Simulation summary

Crystal & Space group & Theory & Remark & Enthalpy of formation [eV/atom] \\
\hline
Sr2TiAlO6 & Fm-3m & r2SCAN meta-GGA & - & -3.2 \\
VPd & #123 & HSE06 hybrid DFT & - & -0.2 \\
Al$_3$BP$_3$Sb & #25 & AM05 & doubtful: it includes the strain energy of another functional's geometry & -0.1 \\
LaIn$_2$Ge$_2$ & #164 & BEEF-vdW & - & -0.3 \\
Cs2AuBr & R-3m & vdW-DF2 & - & -1.4 \\
Ga$_4$Ge$_2$TeSe & #82 & MS-PBEl & - & -0.2 \\
Cu$_2$NiSiS$_4$ & #121 & DFT-LDA & not the ground state; doubtful: it includes the strain energy of another functional's geometry & -0.5 \\
Li$_2$PtO$_3$ & #12 & SevenNet-l3i5 (machine-learned potential) & - & -1.3 \\
In$_3$GaSbAs$_3$ & #160 & HSE06 hybrid DFT & - & -0.3 \\
GeSn$_2$Se$_6$ & #12 & MACE-MPA-0 (machine-learned potential) & doubtful: it includes the strain energy of another functional's geometry & -0.3 \\
TaAu & #129 & vdW-DF3-opt1 & - & -0.1 \\
RbKTl$_2$Br$_2$Cl$_2$ & #10 & mBEEF & - & -1.6 \\
Sr$_2$CdSi & #38 & PET-OMAD-S (machine-learned potential) & - & -0.3 \\
SrZn$_3$ & #166 & PET-OMat-S (machine-learned potential) & - & -0.2 \\
ReWS$_3$Se & #156 & r²SCAN+rVV10 & doubtful: it includes the strain energy of another functional's geometry & -0.6 \\
SrGe$_3$Si & #107 & DFT (PBEsol) & - & -0.2 \\
AgAuHgSiSeTe$_3$ & #1 & HSE06 hybrid DFT & - & -0.2 \\
AlCoB & P4/nmm & HSE06 hybrid DFT & doubtful: it includes the strain energy of another functional's geometry & -0.1 \\
TaNiSi & #187 & HSE06 hybrid DFT & doubtful: it includes the strain energy of another functional's geometry & -0.6 \\
Cd$_3$ZnS$_4$ & #156 & r2SCAN meta-GGA & - & -0.8 \\
Rb$_2$ScInI$_4$Br$_2$ & #2 & AM05 & doubtful: it includes the strain energy of another functional's geometry & -1.4 \\
CsAuF$_4$ & #71 & r2SCAN meta-GGA & - & -2.0 \\
FeIr$_7$ & #225 & DFT-LDA & not the ground state; doubtful & 0.0 \\
GaNbO$_4$ & #216 & DFT (PBEsol) & - & -2.3 \\